Formula  Symmetry  System  Theory  Remark  Result
amorphous phase of In-Ga-Zn-O with 2:1:2 cation stoichiometry  -  O atom (bonded to 2 In, 1 Ga and 1 Zn at 1.90 to 2.19 Å), sample 6, generated by quenching, no defect introduced  HSE06 on r²SCAN geometries  such values missed their lab check; a learned potential made the glass  ¹⁷O quadrupolar coupling constant C_Q 1.29 MHz
amorphous-phase As2Se3  -  one CO2 molecule, at one cell's bottleneck, in a ring of 9 As and 8 Se atoms, centred 2.72 Å from the nearest atom of the undisturbed glass, closest contact O to As 2.80 Å  r²SCAN+rVV10  a learned potential made the glass; a lower path may be missing  jump length across the barrier 7.1 Å; maximum displacement of any glass atom between the initial and final states of the hop 1.3 Å; hopping barrier for that one jump from its shallower minimum, using coarser settings 0.07 eV; saddle-point energy of that single hop relative to its lower-energy endpoint (lower-precision settings) 1.23 eV
a 3-atom Ti cluster on Rh(111)  -  lowest form found, unreacted with the surface  RPBE  the same calculation in r2SCAN+rVV10 missed its lab check  Eb/n relative to isolated adatoms (positive = attractive) -0.19 eV; energy per metal atom referenced to the bulk phase of the metal -0.91 eV; energy released per atom on forming the adsorbed cluster from free gas-phase atoms (positive if exothermic) 5.72 eV
AlTiN2  #141  He trapped at a vacancy of Ti  PBEsol on rescaled r²SCAN geometries  not checked against measurements; the lone vacancy reconstructs, with one Al atom moved from its own site to a site of Ti  log₁₀ cv for 50% He trapping at 100 °C (cv in vacancies per host atom) -53.6; log₁₀ cv for 50% He trapping at 400 °C (cv in vacancies per host atom) -29.8; log₁₀ cv for 50% He trapping at 800 °C (cv in vacancies per host atom) -18.8
β-Si3N4(0001) with 6.0 NH2/nm² and 6.0 NH/nm²  -  band of the symmetric N-H stretch of hydrogen-bonded NH2 bonded to Si (one mode per cell) at the reacting site after the step N-H* + Si(nPr)(OMe)3 → N-Si(nPr)(OMe)2* + MeOH, in-plane cell area of 1.5 nm²  r²SCAN+rVV10  not checked against measurements; the product may have lower forms  integrated IR absorption intensity per cell, polarised along the surface normal 16 km/mol
amorphous InGaZnO4 surface carrying 6.9 × 10¹⁴ OH/cm²  -  band of the antisymmetric deformation of CH3 bonded to Si (6 modes per cell) at the reacting site after the step O-H* + SiMe3(NMe2) → O-SiMe3* + HNMe2, in-plane cell area of 1.2 nm²  r²SCAN+rVV10  such values missed their lab check in r2SCAN+rVV10; one small patch, and a learned potential made the glass; the product may have lower forms  mean harmonic wavenumber weighted by IR intensity 1446 cm⁻¹; harmonic frequency ω of the deuterated analog (D for H) 1044 cm⁻¹
HfSSe (Se-Hf-S from the top) on HfS2 in the AbC AbC stacking  -  registry given bottom first, anions in caps, strained to a shared lattice constant a  HSE06 on r²SCAN+rVV10 geometries  not checked against measurements  theoretical band gap 1.35 eV
Ga vacancy near the Al2O3/In0.5Ga0.5As(001) (As-terminated) interface  -  5.4 Å into the In0.5Ga0.5As from interface 1, the upper As-terminated (001) face of In0.5Ga0.5As against Al2O3, at a site bonded to 4 As, Fermi level at the VBM of In0.5Ga0.5As, against α-Ga  HISS  one site in one model; the defect moves or rebonds away from this site; a hybrid's energy for a metal is a doubtful reference; not checked against measurements  formation energy of the defect with charge q = +3 2.44 eV; formation energy of the defect with charge q = +2 2.74 eV; formation energy of the defect with charge q = +1 2.55 eV
wurtzite GaN  #186  point defect W_i, charge +1, spin 1/2, about Cs symmetry, nucleus: Ga with 4 N at 1.89 to 1.98 Å and 1 W at 2.57 Å, 2.57 Å from the atom with the most spin  HSE06 hybrid DFT  the isotropic part lacks core polarization  smallest-magnitude principal value of the ⁶⁹Ga hyperfine tensor -28.6 MHz; intermediate-magnitude principal value of the ⁶⁹Ga hyperfine tensor -35.8 MHz; principal value of A(⁶⁹Ga) with the greatest magnitude -38.0 MHz
C  Fd-3m  Rh on C's site, charge 0, spin 1/2, about C3v symmetry, nucleus: Rh with 12 C at 1.83 to 2.57 Å, part of the defect, 1.83 Å from the atom with the most spin  DD-PBE0 on HSE06 geometries  transition-metal guests' couplings missed their lab check; the orbital term is left out, and may be large  ¹⁰³Rh isotropic hyperfine coupling constant A_iso -9.26 MHz; anisotropic ¹⁰³Rh hyperfine constant b (A∥ = a + 2b) -35.6 MHz
a single In adatom at a close-packed step of W(110)  -  -  DFT (PBEsol)  the same calculation in r2SCAN+rVV10 missed its lab check on metal adatoms  adsorption energy at the base of the step, with respect to an isolated atom (negative means binding) -4.039 eV
HfO2  Pca21  N on O's site next to N on O's site, charge -1, spin 1/2, on the O site with 3 Hf at a mean 2.10 Å and the O site with 4 Hf at a mean 2.18 Å, about C1 symmetry, nucleus: N with 3 Hf at 2.10 to 2.17 Å, part of the defect and with the most spin  r²SCAN on HSE06 geometries  this charge is never the stable one; the electron may be partly the host's own; in a test radical the isotropic part was over 25% off the all-electron value  ¹⁴N Fermi contact hyperfine constant 42.8 MHz; ¹⁴N dipolar HFCC A_dip (A∥ = A_iso + 2A_dip) 36.0 MHz